DFT results

Rb2AgNbTe4 (Fddd); r2SCAN+rVV10; volumetric mass density: 4.90 g cm⁻³; energy relative to the most stable decomposition products: -11 meV atom⁻¹; energy of cohesion: 3.47 eV/atom
double half-Heusler Ti2FeNiSb2; r2SCAN meta-GGA; volumetric mass density: 7.42 g cm⁻³; energy relative to the most stable decomposition products: -71 meV atom⁻¹; energy of cohesion: 4.54 eV/atom
scandium lead hydride (Sc2PbH2) (P63/mmc, No. 194); r2SCAN meta-GGA; volumetric mass density: 6.52 g cm⁻³; energy relative to the most stable decomposition products: 1 meV atom⁻¹; energy of cohesion: 3.77 eV/atom; total density of states (TDOS) at EF: 0.25 per eV per atom
LiCdBS3 (P-6, No. 174); r2SCAN meta-GGA; volumetric mass density: 3.15 g cm⁻³; energy relative to the most stable decomposition products: 47 meV atom⁻¹; energy of cohesion: 3.79 eV/atom
Bi3(TeO6)(BO3) (P63, No. 173); r2SCAN meta-GGA; volumetric mass density: 7.67 g cm⁻³; energy relative to the most stable decomposition products: -25 meV atom⁻¹; energy of cohesion: 4.47 eV/atom
calcium titanium nitride (Ca2Ti3N5) (R-3m, No. 166); r2SCAN meta-GGA; volumetric mass density: 4.42 g cm⁻³; energy relative to the most stable decomposition products: 21 meV atom⁻¹; energy of cohesion: 5.89 eV/atom; total density of states (TDOS) at EF: 0.20 per eV per atom
cesium tetrachloromercurate (P21/c, No. 14); r2SCAN+rVV10; volumetric mass density: 4.20 g cm⁻³; energy relative to the most stable decomposition products: 16 meV atom⁻¹; energy of cohesion: 2.81 eV/atom
magnesium mercury cadmium telluride (MgHgCd2Te4) (C2, No. 5); r2SCAN+rVV10; volumetric mass density: 6.19 g cm⁻³; energy relative to the most stable decomposition products: 108 meV atom⁻¹; energy of cohesion: 2.35 eV/atom
Ra3Au2 (R-3); r2SCAN meta-GGA; volumetric mass density: 8.54 g cm⁻³; energy relative to the most stable decomposition products: 12 meV atom⁻¹; energy of cohesion: 2.83 eV/atom; total density of states (TDOS) at EF: 0.66 per eV per atom
cesium potassium titanium oxide (Cs2K2TiO4) (I-42m, No. 121); r2SCAN+rVV10; volumetric mass density: 3.28 g cm⁻³; energy relative to the most stable decomposition products: 73 meV atom⁻¹; energy of cohesion: 4.41 eV/atom
CaGa2 intermetallic (P63/mmc, No. 194); r2SCAN meta-GGA; volumetric mass density: 4.74 g cm⁻³; energy relative to the most stable decomposition products: -36 meV atom⁻¹; energy of cohesion: 3.19 eV/atom; total density of states (TDOS) at EF: 0.09 per eV per atom
zirconium aluminum carbide (ZrAl4C4) (P-3m1, No. 164); r2SCAN meta-GGA; volumetric mass density: 3.87 g cm⁻³; energy relative to the most stable decomposition products: 19 meV atom⁻¹; energy of cohesion: 6.01 eV/atom; total density of states (TDOS) at EF: 0.08 per eV per atom
calcium bismuth iodide (CaBiI) (P21/m, No. 11); r2SCAN+rVV10; volumetric mass density: 6.41 g cm⁻³; energy of cohesion: 3.27 eV/atom; total density of states (TDOS) at EF: 0.084 per eV per atom
skutterudite LaRu4Sb12; r2SCAN meta-GGA; volumetric mass density: 8.18 g cm⁻³; energy relative to the most stable decomposition products: -28 meV atom⁻¹; energy of cohesion: 3.92 eV/atom; total density of states (TDOS) at EF: 0.49 per eV per atom
Tb3CuGeO7 (P63, No. 173); r2SCAN meta-GGA; volumetric mass density: 8.24 g cm⁻³; energy relative to the most stable decomposition products: 85 meV atom⁻¹
calcium palladium carbide (CaPdC3) (P6/mmm, No. 191); r2SCAN meta-GGA; volumetric mass density: 4.41 g cm⁻³; energy of cohesion: 6.07 eV/atom; total density of states (TDOS) at EF: 0.366 per eV per atom